crystal & space group & case & theory & remark & result \\
\hline
CrCoNi$_{2}$ & P4/mmm & - & GGA-PBEsol & doubtful & polycrystalline P-wave velocity 6.709 km/s; transverse sound velocity v$_{t}$ of the polycrystalline aggregate 3.822 km/s; Debye temperature from elastic wave velocities 576.9 K \\
Sn$_{4}$PbSe$_{5}$ & I4/m & at 4 GPa & GGA-PBEsol & without LO-TO splitting & highest-frequency Γ mode without LO–TO splitting 144 cm⁻¹ \\
PdAl2F6 & Fm-3m & - & DD-RSH-CAM & - & calculated smallest valence-to-conduction band gap at the same k-point 2.682 eV \\
Ti4Co2Al3Ga3 & I4/mmm & - & BLYP & - & density of states N(E) averaged over approximately E$_{F}$ ± 0.4 eV 0.791 states/eV per atom; spin polarisation near the Fermi level -1.48 %; maximum local spin moment 0.343 μ_B \\
Ti$_{2}$Co$_{2}$Cu & Immm & - & PET-OMat-S (machine-learned potential) & without LO-TO splitting & highest-frequency Γ mode without LO–TO splitting 322 cm⁻¹ \\
BaAgBr6 & R-3m & - & GGA-PBEsol & - & bulk modulus 21 GPa \\
CuMn$_{2}$InS$_{4}$ & I$\bar{4}$2m & - & r²SCAN & - & electron effective mass 0.35 mₑ \\
phosphorus(III) chloride & P6$_{3}$ & - & rVV10 & without LO-TO splitting & highest-frequency Γ mode without LO–TO splitting 466 cm⁻¹ \\
vacancy-ordered double perovskite Cs2TeBr6 & Fm-3m & - & GGA-PBEsol & - & lowest ω$_{opt}$(Γ) (< 0 if imaginary) 28.65 cm⁻¹ \\
Fe$_{2}$Al$_{3}$ & P$\bar{3}$m1 & on the lattice of Fe2Ga3 & GGA-PBEsol & - & lowest ω$_{opt}$(Γ) (< 0 if imaginary) 124.0 cm⁻¹ \\
ordered PtSi$_{0.5}$Ge$_{1.5}$ & Pn$\bar{3}$m & - & HSE & - & density of states N(E) averaged over approximately E$_{F}$ ± 0.4 eV 0.297 states/eV per atom; highest zone-center phonon frequency of the computed cell 285.3 cm⁻¹; alloy formation enthalpy from the Fm$\bar{3}$m parent compounds PtSi$_{2}$ and PtGe$_{2}$ 27.12 meV atom⁻¹ \\
BaAlGaB$_{2}$O$_{7}$ & R3 & - & GGA-PBEsol & - & mean atomic volume 15.2 Å³/atom \\
MgZnSe2 & R-3m & - & r²SCAN & - & electron effective mass 0.23 mₑ \\
SrLu$_{2}$S$_{2}$H$_{4}$ & I4/mmm & +1% uniaxial strain along [100] & HSE & - & lowest ω$_{opt}$(Γ) (< 0 if imaginary) 69.07 cm⁻¹ \\
ordered MgSn$_{0.5}$Si$_{0.5}$As$_{2}$ & I$\bar{4}$ & - & GGA-PBEsol & - & calculated energy gap 1.04 eV \\
Y$_{6}$NbS$_{12}$ & R$\bar{3}$ & - & MACE-MPA-0 (machine-learned potential) & - & enthalpy of formation -1.73 eV per atom \\